Calculated properties

[r2SCAN meta-GGA] HfPdNi (I4mm), (110) surface, 4.6 Å film: density of states within about 0.2 eV of the Fermi level = 0.652 states/eV per atom
[r2SCAN meta-GGA] Pd5Rh(110) (P4/mmm), 7.7 Å film (remark: doubtful): density of states within about 0.2 eV of the Fermi level = 1.924 states/eV per atom
[rVV10] Cl2Lu2Pb (R-3m), free-standing 2D crystal, 2 layers: density of states within about 0.2 eV of the Fermi level = 0.242 states/eV per atom
[DFT (PBEsol)] IrMn3Si(110) (P2_13), 8.8 Å film (remark: doubtful): density of states within about 0.2 eV of the Fermi level = 0.929 states/eV per atom, spin polarisation near the Fermi level = -1.17 %, largest spin moment on one atom = 3.024 μB